Calculated properties

reaction Ni(dmap)* → Ni(CH3N(CH3)CH2C(CH3)O)* + H* on Al/Ni-terminated NiAl(110), dmap: 1-dimethylamino-2-propoxide
functional: harmonic transition-state theory on RPBE//rev-vdW-DF2
remark: the barrier may be too low, as DFT didn't follow the whole path
log10 of the forward rate constant in s⁻¹ at 200 °C: 2.5
log10 of the forward rate constant in s⁻¹ at 300 °C: 4.3
log10 of the forward rate constant in s⁻¹ at 400 °C: 5.7
log10 of the reverse rate constant in s⁻¹ at 300 °C, per site at unit coverages: 9.2

Ru(10-11): C₂H₆* → 2 CH₃*
functional: harmonic transition-state theory on rev-vdW-DF2
remark: this method missed its lab check on barriers; only an estimate, as no saddle converged
log10 of the forward rate constant in s⁻¹ at 200 °C: -3.7
log10 of the forward rate constant in s⁻¹ at 300 °C: -0.8
log10 of the forward rate constant in s⁻¹ at 400 °C: 1.3
log10 of the reverse rate constant in s⁻¹ at 300 °C, per site at unit coverages: -7.5
common logarithm of the reaction probability per molecule striking the surface from the gas at 300 °C: -12.3

C₂H₅(a) → CH₃CH(a) + H(a) on CoSi₂(110)-Co/Si
functional: harmonic transition-state theory on optB88-vdW//rev-vdW-DF2
remark: the same calculation in rev-vdW-DF2 missed its lab check on barriers
log10 of the forward rate constant in s⁻¹ at 200 °C: 6.9
log10 of the forward rate constant in s⁻¹ at 300 °C: 7.9
log10 of the forward rate constant in s⁻¹ at 400 °C: 8.6
log10 of the reverse rate constant in s⁻¹ at 300 °C, per site at unit coverages: 7.6

the reaction Ti(NH)F2* → TiNF2* + H* on N/Ti-terminated TiN(100)
functional: harmonic transition-state theory on rev-vdW-DF2
remark: this method missed its lab check on barriers
log10 of the forward rate constant in s⁻¹ at 200 °C: 0.3
log10 of the forward rate constant in s⁻¹ at 300 °C: 2.3
log10 of the forward rate constant in s⁻¹ at 400 °C: 3.7
log10 of the reverse rate constant in s⁻¹ at 300 °C, per site at unit coverages: 8.7

reaction CN* → C* + N* on Mo/N-terminated β-Mo2N(001)
functional: harmonic transition-state theory on RPBE//rev-vdW-DF2
remark: a lower path, on which other bonds change too, may exist
log10 of the forward rate constant in s⁻¹ at 200 °C: -6.7
log10 of the forward rate constant in s⁻¹ at 300 °C: -3.2
log10 of the forward rate constant in s⁻¹ at 400 °C: -0.8
log10 of the reverse rate constant in s⁻¹ at 300 °C, per site at unit coverages: -10.8

the reaction RhF3* → RhF2* + F* on Al/Rh-terminated RhAl(110)
functional: harmonic transition-state theory on RPBE//rev-vdW-DF2
log10 of the forward rate constant in s⁻¹ at 200 °C: 6.6
log10 of the forward rate constant in s⁻¹ at 300 °C: 7.7
log10 of the forward rate constant in s⁻¹ at 400 °C: 8.5
log10 of the reverse rate constant in s⁻¹ at 300 °C, per site at unit coverages: -0.6

SiH₂CH₃* dissociation to SiHCH₃* + H* over the Ru/Si-terminated CsCl-type RuSi(110) slab
functional: harmonic transition-state theory on optB88-vdW//rev-vdW-DF2
remark: the same calculation in rev-vdW-DF2 missed its lab check on barriers
log10 of the forward rate constant in s⁻¹ at 200 °C: 7.0
log10 of the forward rate constant in s⁻¹ at 300 °C: 8.1
log10 of the forward rate constant in s⁻¹ at 400 °C: 9.0
log10 of the reverse rate constant in s⁻¹ at 300 °C, per site at unit coverages: 10.1

the reaction CH3CH2CH2CH3* → CH3CH2CH2CH2* + H* on Ni/Si-terminated NiSi(111)
functional: harmonic transition-state theory on RPBE//rev-vdW-DF2
remark: the reactant is unbound in this method, so this means little
log10 of the forward rate constant in s⁻¹ at 200 °C: -2.6
log10 of the forward rate constant in s⁻¹ at 300 °C: -0.1
log10 of the forward rate constant in s⁻¹ at 400 °C: 1.6